r2SCAN+rVV10 predicts that a monoclinic Be2Sn2As3P(31-1) slab (space group C2, monoclinic) has a surface energy of 1.06 J m⁻². r²SCAN gives a cubic Mg2CrO4(100) slab (space group Fd-3m, cubic) (remark: may be polar) a surface energy of 1.89 J m⁻². r²SCAN gives a hexagonal MnNiGe(10-13) slab (remark: perhaps lowered by a distortion) a surface energy of 1.27 J m⁻². r²SCAN predicts that a triclinic Lu2Ta3ReRu8OsSn5(3-10) slab (space group P1, triclinic) has a surface energy of 2.13 J m⁻². r²SCAN predicts that a monoclinic Na2NiCoO4(121) slab (space group P2/c, monoclinic) has a surface energy of 0.75 J m⁻². r2SCAN+rVV10 predicts that a trigonal Co2Ni(01-12) slab (space group P-3m1, trigonal) has a surface energy of 2.89 J m⁻². r²SCAN predicts that a monoclinic K2NaSbCl6(001) slab (space group P21/c, monoclinic) (another cut) has a surface energy of 0.23 J m⁻². r2SCAN+rVV10 predicts that a rhombohedral ScNbMn4(10-17) slab (space group R3m, rhombohedral) has a surface energy of 2.25 J m⁻². r²SCAN gives a cubic Ti8C(311) slab (space group Fm-3m, cubic) a surface energy of 2.10 J m⁻². r2SCAN+rVV10 gives the (11-2) surface of HgReCl6 (space group C2) (remark: may be polar) a surface energy of 0.26 J m⁻². r2SCAN+rVV10 gives an orthorhombic LaAsS(001) slab (space group Pnma, orthorhombic) a surface energy of 0.72 J m⁻². r2SCAN+rVV10 predicts that a spinel FeV2O4(211) slab (remark: may be polar) has a surface energy of 1.71 J m⁻². r²SCAN predicts that the (100) surface of Sc3ZrO (space group Cm) has a surface energy of 1.46 J m⁻². r²SCAN gives a monoclinic ZrWO2N2(101) slab (space group P21, monoclinic) a surface energy of 1.20 J m⁻². r²SCAN gives a monoclinic cobalt monosilicide(10-4) slab (space group P21/c, monoclinic) (no spin) a surface energy of 2.08 J m⁻². r²SCAN gives an orthorhombic FePdP(112) slab (space group Pnma, orthorhombic) a surface energy of 1.23 J m⁻². r2SCAN+U gives a monoclinic Mn2TiTcO6(11-2) slab (space group Pc, monoclinic) a surface energy of 1.43 J m⁻². r²SCAN gives an orthorhombic BaMgS2(101) slab (space group Pnma, orthorhombic) (remark: perhaps lowered by a distortion) a surface energy of 0.56 J m⁻². r²SCAN gives the (101) surface of CaPdSn (space group Pnma) a surface energy of 0.76 J m⁻². r²SCAN gives a cubic CoAl2(331) slab (space group Fm-3m, cubic) (no spin) a surface energy of 1.70 J m⁻². r2SCAN+rVV10 predicts that an orthorhombic NaHgBi(112) slab (space group Pnma, orthorhombic) has a surface energy of 0.42 J m⁻². r²SCAN gives a cubic MgZr2O2N2(100) slab (space group F-43m, cubic) a surface energy of 1.29 J m⁻². r²SCAN gives a tetragonal Ti4Mn2InAl(210) slab (space group P-4m2, tetragonal) a surface energy of 2.04 J m⁻². r²SCAN predicts that a rhombohedral Zn2AuInO4(10-17) slab (space group R-3m, rhombohedral) has a surface energy of 1.09 J m⁻².